formula, symmetry, case, method, remark, result, experiment
indium monotelluride (InTe), #12, -, r2SCAN+D3(BJ), doubtful, crystallographic density Dx 5.637 g cm⁻³, "InTe (tetragonal, I4/mcm): density = 6.29 g/cm³"
Tl2SnH5F, #107, -, r2SCAN meta-GGA, -, "crystallographic density Dx 6.271 g cm⁻³; mean nearest-neighbor separation 2.084 angstrom; lattice constant a 5.748 angstrom; c-axis lattice parameter 8.840 angstrom; ⟨dNN⟩ (Tl site, 12-fold coordination) 2.977 angstrom", -
NiHg3, #221, -, DFT (PBEsol), -, "crystallographic density Dx 15.08 g cm⁻³; mean nearest-neighbor separation 2.952 angstrom; lattice constant a 4.174 angstrom; ⟨dNN⟩ (Hg site, 12-fold coordination) 2.952 angstrom", -
Cd3ZnTe2Se2, #6, P1 order with 58% unlike pairs, DFT (PBEsol), -, crystallographic density Dx 5.742 g cm⁻³; mean nearest-neighbor separation 2.574 angstrom; lattice constant a 7.536 angstrom; length of lattice vector b 8.749 angstrom; c-axis lattice parameter 7.579 angstrom; β angle of the conventional unit cell 109.3 degrees, -